Compound; Space group; Case; Theory; Remark; Result
AuPd₃Cr(001) slab; C2/c, No. 15; film 4.5 angstroms in thickness; PBEsol; not the ground state; "mean NN distance 2.647 angstrom; separation of the film's two opposite outermost atomic planes 2.581 angstrom; shortest interatomic distance 2.597 angstrom"
CuAu₄Pd₃(010) slab; C2/m, No. 12; film 4.0 angstroms in thickness; r2SCAN; -; "mean NN distance 2.688 angstrom; separation of the film's two opposite outermost atomic planes 2.103 angstrom; shortest interatomic distance 2.632 angstrom"
LaCa₅N₄(010) slab; C2/m, No. 12; film 5.4 angstroms in thickness; r2SCAN; -; "mean NN distance 2.301 angstrom; separation of the film's two opposite outermost atomic planes 5.104 angstrom; shortest interatomic distance 2.230 angstrom"
MgTiTa; P4/nmm; (110) surface, 9.2 Å film; r2SCAN; -; "mean NN distance 2.787 angstrom; separation of the film's two opposite outermost atomic planes 6.958 angstrom; shortest interatomic distance 2.675 angstrom"
Cu₃Ag₂(0001) slab; R-3m, No. 166; film 10.7 angstroms in thickness; r2SCAN; -; "mean NN distance 2.572 angstrom; separation of the film's two opposite outermost atomic planes 8.225 angstrom; shortest interatomic distance 2.484 angstrom"
Pd3Au2In2Sn; R3m; (11-20) surface, 6.6 Å film; PBEsol; -; "mean NN distance 2.680 angstrom; separation of the film's two opposite outermost atomic planes 5.084 angstrom; shortest interatomic distance 2.604 angstrom"
Al₂GaCa(001) slab; Pnma, No. 62; film 11.3 angstroms in thickness; r2SCAN; -; "mean NN distance 2.685 angstrom; separation of the film's two opposite outermost atomic planes 9.467 angstrom; shortest interatomic distance 2.510 angstrom"
CsGaBr₄ (cesium tetrabromogallate); Pnma, No. 62; (001) facet, film 10.0 angstroms in thickness; HSE06; -; "mean NN distance 2.580 angstrom; separation of the film's two opposite outermost atomic planes 9.048 angstrom; shortest interatomic distance 2.303 angstrom"
Al₂BaTe₄(101) slab; P4/nbm, No. 125; film 13.1 angstroms in thickness; HSE06; -; "mean NN distance 2.706 angstrom; separation of the film's two opposite outermost atomic planes 12.37 angstrom; shortest interatomic distance 2.441 angstrom"
ScInO₃(11-20) slab; P6₃/mmc, No. 194; film 5.1 angstroms in thickness; PBEsol; -; "mean NN distance 2.000 angstrom; separation of the film's two opposite outermost atomic planes 3.519 angstrom; shortest interatomic distance 1.875 angstrom"
Ru₆Mo(001) slab; C2/m, No. 12; film 11.9 angstroms in thickness; r2SCAN; -; "mean NN distance 2.578 angstrom; separation of the film's two opposite outermost atomic planes 10.74 angstrom; shortest interatomic distance 2.489 angstrom"
Mo₂Y₂Ge₂C(100) slab; C2/m, No. 12; film 4.6 angstroms in thickness; r2SCAN; -; "mean NN distance 2.246 angstrom; separation of the film's two opposite outermost atomic planes 3.428 angstrom; shortest interatomic distance 1.918 angstrom"
AlRu₂La₂(100) slab; Immm, No. 71; film 6.0 angstroms in thickness; r2SCAN; -; "mean NN distance 2.585 angstrom; separation of the film's two opposite outermost atomic planes 4.641 angstrom; shortest interatomic distance 2.433 angstrom"
AlAg₂Te₃(010) slab; Cc, No. 9; film 13.3 angstroms in thickness; r2SCAN; -; "mean NN distance 2.639 angstrom; separation of the film's two opposite outermost atomic planes 11.90 angstrom; shortest interatomic distance 2.542 angstrom"
BaPd2P4; I4/mmm; (100) surface, 6.8 Å film; r2SCAN; -; "mean NN distance 2.365 angstrom; separation of the film's two opposite outermost atomic planes 6.486 angstrom; shortest interatomic distance 2.170 angstrom"
SnInS2Br; P21/m; sheet, 1 layer; r²SCAN+rVV10; -; "mean NN distance 2.497 angstrom; z_max − z_min of the atomic positions 6.473 angstrom; a-axis lattice constant 5.597 angstrom; cell length b 7.721 angstrom"
CaZn2Bi2; P-3m1; (11-20) surface, 9.1 Å film; r2SCAN; -; "mean NN distance 2.832 angstrom; separation of the film's two opposite outermost atomic planes 7.508 angstrom; shortest interatomic distance 2.714 angstrom"
BaSbAsO₆(11-20) slab; P312, No. 149; film 7.7 angstroms in thickness; r2SCAN; -; "mean NN distance 1.903 angstrom; separation of the film's two opposite outermost atomic planes 7.317 angstrom; shortest interatomic distance 1.649 angstrom"
RbUAuSe3; Cmcm; (110) surface, 11.9 Å film; PBEsol; -; "mean NN distance 2.717 angstrom; separation of the film's two opposite outermost atomic planes 10.81 angstrom; shortest interatomic distance 2.454 angstrom"
TaPtCuZn; F-43m; (110) surface, 8.7 Å film; r2SCAN; -; "mean NN distance 2.578 angstrom; separation of the film's two opposite outermost atomic planes 7.434 angstrom; shortest interatomic distance 2.506 angstrom"
PtRbO₆I(11-20) slab; P312, No. 149; film 10.4 angstroms in thickness; HSE06; -; "mean NN distance 1.958 angstrom; separation of the film's two opposite outermost atomic planes 10.26 angstrom; shortest interatomic distance 1.753 angstrom"
Sc4Co2Au; R-3m; (0001) surface, 21.3 Å film; r2SCAN; -; "mean NN distance 2.675 angstrom; separation of the film's two opposite outermost atomic planes 19.97 angstrom; shortest interatomic distance 2.600 angstrom"
PdScMg₂(110) slab; F-43m, No. 216; film 7.1 angstroms in thickness; r2SCAN; -; "mean NN distance 2.755 angstrom; separation of the film's two opposite outermost atomic planes 5.985 angstrom; shortest interatomic distance 2.669 angstrom"
Y4InSe3; I4/mmm; (100) surface, 5.8 Å film; r2SCAN; -; "mean NN distance 2.907 angstrom; separation of the film's two opposite outermost atomic planes 3.874 angstrom; shortest interatomic distance 2.864 angstrom"
layered perovskite TiLaNaO₄(100) slab; -; film 3.7 angstroms in thickness; HSE06; -; "mean NN distance 2.001 angstrom; separation of the film's two opposite outermost atomic planes 4.399 angstrom; shortest interatomic distance 1.712 angstrom"
Mg3Zr4; -; (101) film, about 9 Å thick ({771} on the underlying cubic axes), with Li for the outermost Mg; PBEsol; -; "mean NN distance 2.947 angstrom; z_max − z_min of the atomic positions 8.209 angstrom; nearest-neighbor distance between a substituted site and the rest of the film 2.988 angstrom"
AgFrF₅(100) slab; C2/m, No. 12; film 4.4 angstroms in thickness; r2SCAN; -; "mean NN distance 2.132 angstrom; separation of the film's two opposite outermost atomic planes 2.607 angstrom; shortest interatomic distance 1.912 angstrom"
ScTiCu4Al2; I41/amd; (110) surface, 4.3 Å film; r2SCAN; -; "mean NN distance 2.519 angstrom; separation of the film's two opposite outermost atomic planes 2.695 angstrom; shortest interatomic distance 2.475 angstrom"
GeSiC(010) slab; Cm, No. 8; film 6.6 angstroms in thickness; r2SCAN; -; "mean NN distance 1.776 angstrom; separation of the film's two opposite outermost atomic planes 5.166 angstrom; shortest interatomic distance 1.381 angstrom"
Rh₆Zr₅Sc(010) slab; Cmmm, No. 65; film 20.7 angstroms in thickness; r2SCAN; -; "mean NN distance 2.779 angstrom; separation of the film's two opposite outermost atomic planes 18.65 angstrom; shortest interatomic distance 2.636 angstrom"
Ba2AgCu; R3m; (11-20) surface, 6.9 Å film; r2SCAN; -; "mean NN distance 2.947 angstrom; separation of the film's two opposite outermost atomic planes 4.540 angstrom; shortest interatomic distance 2.571 angstrom"
HfMg₂O₄(100) slab; C2/m, No. 12; film 5.3 angstroms in thickness; HSE06; -; "mean NN distance 1.934 angstrom; separation of the film's two opposite outermost atomic planes 3.268 angstrom; shortest interatomic distance 1.894 angstrom"